## SrSbF5 (space group Pbcm)
DD-RSH-CAM with spin-orbit coupling results
calculated band gap: 8.44 eV